Simulation summary

At the r²SCAN level, orthorhombic Ta6MoRh in Cmmm, no. 65 (same cell size and shape as V6MoRh) shows a mean distance to the nearest neighbour of 2.578 Å and a mean distance from the Ta site to its first shell of neighbours of 2.677 Å.
According to HSE06, orthorhombic Li3Ti3Ir3SnSi2 in Imm2, no. 44 (under biaxial strain of +2.25% in the (100) plane, other dimensions fixed) has a mean distance to the nearest neighbour of 2.575 Å, a shortest distance from Si to its first shell of neighbours of 2.600 Å and a longest distance from Si to its first shell of neighbours of 2.671 Å.